Calculated properties

Formula	System	Method	Ga–N distance for the bond formed in the reaction, in the product [angstrom]	Ga–H distance for the bond formed in the reaction, in the product [angstrom]
H-precovered AlN(000-1)	reaction GaH(g) + H* → GaH2* (insertion in a surface bond) at a surface N atom, H on three top atoms in four, 1.00 nm² cell	r²SCAN+rVV10	2.07	1.57